DFT results

crystal & symmetry & case & functional & remark & result & lab value \\
\hline
Li2ScTaCo4 & R-3m, #166 & - & DFT-PBEsol & - & calculated band gap 0.0 eV & - \\
ordered Ga0.5Al0.5Sb & P3m1, #156 & - & MACE-MPA-0 (machine-learned potential) & - & volume 30 Å³/atom & - \\
ZrTi3MoN5 & R3m, #160 & ε_biax = -2.4% in the (0001) plane & DFT-PBEsol & - & volume 10 Å³/atom & - \\
K2Na3Ag3Se4 & Cm & +1% biaxial strain in the (001) plane & PET-OMat-S+D3(BJ) (machine-learned potential) & - & volume 27 Å³/atom & - \\
B2AsSb & P-4m2 & - & WC & without LO-TO splitting & highest zone-center phonon frequency 674 cm-1 & - \\
ordered Sc0.5In0.5N & R-3m, #166 & uniaxially strained by +4.5% along [1-100] & DFT-r2SCAN & - & calculated smallest direct gap 2.450 eV & - \\
La3YAl4O12 & Im-3m, #229 & under an applied pressure of 6 GPa & DFT-PBEsol & - & volume 10 Å³/atom & - \\
GaAl2BN4 & P3m1, #156 & - & PET-OMAD-S (machine-learned potential) & - & bulk modulus 213 GPa & - \\
KCoF3 & P4/mmm, #123 & +1.6% strain along the [110] axis, no transverse cell relaxation & DFT-PBEsol & - & mean distance to the nearest neighbour 2.182 Å; shortest distance from F to its first shell of neighbours 2.017 Å; longest distance from F to its first shell of neighbours 2.029 Å & - \\
ordered HTa0.5Nb0.5O3 & R3, #146 & - & revPBE & doubtful & hole mass (harmonic mean over directions) 0.935 m_e & - \\
Fe2Co3Ni3 & Pmmm, #47 & uniaxially strained by +2.4% along [100] & MEAM (force field) & - & energy relative to the unstrained cell 3.698 meV/atom; uniaxial stress, positive in tension 4.439 GPa & - \\
ordered Mg0.5Zn0.5O & R-3m, #166 & ε_biax = -0.8% in the (0001) plane & DFT (LDA) & - & volume 9 Å³/atom & - \\
ScPb2TaO6 & Pmm2, #25 & - & LAK & - & volume 14 Å³/atom & - \\
BaMnPBi & I4/mmm, #139 & -4.5% strain along the [001] axis, no transverse cell relaxation & MACE-MPA-0 (machine-learned potential) & not the ground state & energy relative to the unstrained cell 13.98 meV/atom; uniaxial stress, positive in tension -3.929 GPa & - \\
WAs2 & P6_222, #180 & - & SevenNet-0 (machine-learned potential) & - & lowest optical phonon at the zone centre (negative if imaginary) -138.3 cm⁻¹ & - \\
rhombohedral Bi2Se3 & R-3m, #166 & under an applied pressure of 3 GPa & DFT-HSE06 & - & calculated band gap 0.4 eV & Bi2Se3 (R-3m) at ambient pressure: band gap = 0.3 eV (298 K) \\
CdCuO2 & P-4m2 & - & DFT-PBEsol & - & elastic constant C13 80.64 GPa; elastic constant C33 112.9 GPa; elastic constant C44 15.09 GPa; Poisson's ratio (Hill average) 0.390; longitudinal speed of sound in a polycrystal 4.832 km/s; transverse speed of sound in a polycrystal 2.050 km/s & - \\
InS & - & sheet, +0.8% uniaxial strain in its plane, at right angles to a shortest lattice vector & DFT-r2SCAN & - & calculated band gap 2.1 eV & - \\
Pb5C4Ge & R3m, #160 & under an applied pressure of 0.5 GPa & DFT-r2SCAN & - & density of states within about 0.2 eV of the Fermi level 0.180 states/eV per atom & - \\
ordered W0.5Mo0.5O3 & - & isolated sheet, under an in-plane biaxial strain of +2.4% & DFT-PBEsol & doubtful & electron affinity 6.6 eV & - \\
FeMn2Pb2O8 & P2_1/m, #11 & - & DFT-r2SCAN & - & largest spin moment on one atom 3.560 μB & - \\
CdMnTe2 & P4/mmm, #123 & - & MACE-MPA-0 (machine-learned potential) & not the ground state & volume 27 Å³/atom & - \\
Ti5S8 & C2/m, #12 & ε_biax = -1.2% in the (001) plane & DFT-r2SCAN & - & longest distance from S to its first shell of neighbours 2.482 Å; strain normal to the (001) plane 0.624 % & - \\
ordered In1.5Ga0.5NAs & P-4m2, #115 & - & DFT-PBEsol & - & volume 20 Å³/atom & - \\